Within PBEsol on HSE06 geometries, Ni in an interstitial position in alpha-Al2O3 (spin-1/2 center with charge +3 and approximate inversion symmetry (Ci)) is found to have a total aluminum spin population of 0.01 electrons, a total nickel spin population of 0.67 electrons and a total oxygen spin population of 0.32 electrons.

A Li dopant on an Al site next to a Si dopant on an Al site in AlN (0 charge state, S = 1/2, symmetry close to C1) was studied in r2SCAN on HSE06 geometries, where its total aluminum spin population equals 0.00 electrons, its total lithium spin population equals 0.02 electrons, its total nitrogen spin population equals 0.98 electrons and its total silicon spin population equals 0.00 electrons.